Calculated properties

Task: estimate the DFT-HSE06 result for LiCoBr4 in I-4, #82.
Answer: formation energy -1.01 eV/atom

Task: estimate the DFT-HSE06 result for Zr2HfC2N in P-3m1 (remark: doubtful: it includes the strain energy of another functional's geometry).
Answer: formation energy -1.36 eV/atom

Q: What does r²SCAN+rVV10 give for CaNiPt2Al2 in Cmmm, #65?
A: The formation energy is -0.92 eV/atom.

Q: What does DFT-HSE06 give for Pt2RhZn in Pmm2, #25 (remark: doubtful: it includes the strain energy of another functional's geometry)?
A: The formation energy is -0.28 eV/atom.

Task: estimate the MACE-MPA-0 (machine-learned potential) result for Y2Rh6BC in Fm-3m, #225.
Answer: formation energy -0.68 eV/atom

Q: What does DFT-PBEsol give for CuAgSn8 in C222?
A: The formation energy is -0.02 eV/atom.

Q: What does DFT (LDA) give for Ag2CdGeS2Te2 in C2, #5?
A: The formation energy is -0.21 eV/atom.

Task: estimate the r²SCAN+D4 result for Cs3Br2Cl in Cmcm.
Answer: formation energy -2.17 eV/atom

Q: What does r²SCAN+SOC give for CuHg2AlSe4 in I-42m, #121?
A: The formation energy is -0.51 eV/atom.

Task: estimate the DFT-HSE06 result for KHfO3 in C2/m, #12.
Answer: formation energy -2.60 eV/atom

Task: estimate the PET-OMAD-S+D3(BJ) (machine-learned potential) result for CuAlTe2 in Pm (remark: doubtful).
Answer: formation energy -0.20 eV/atom

Task: estimate the DFT-r2SCAN result for BeCdGe2As4 in I-4, #82.
Answer: formation energy -0.16 eV/atom

Task: estimate the r²SCAN+D3(BJ) result for Cs2Ag2SiC3 in Pmm2.
Answer: formation energy 0.51 eV/atom

Q: What does PET-OMAD-S+D3(BJ) (machine-learned potential) give for half-Heusler NaMgP in F-43m?
A: The formation energy is -0.54 eV/atom.

Task: estimate the SevenNet-l3i5 (machine-learned potential) result for InGaPAs in Pm, #6.
Answer: formation energy -0.30 eV/atom

Task: estimate the DFT (LDA) result for In3GaSeS3 in Pm, #6 (remark: doubtful: it includes the strain energy of another functional's geometry).
Answer: formation energy -0.54 eV/atom